Simulation summary

When BaSrZn in #123 is calculated with r2SCAN, the nearest-neighbour bond length d(Sr–Zn) is 3.41 Å and the nearest-neighbour bond length d(Ba–Zn) is 3.46 Å.
When RbNaCdTe2 in #119 is calculated with r2SCAN+rVV10, the nearest-neighbour bond length d(Cd–Te) is 2.94 Å, the nearest-neighbour bond length d(Na–Te) is 2.94 Å and the nearest-neighbour bond length d(Rb–Te) is 3.92 Å.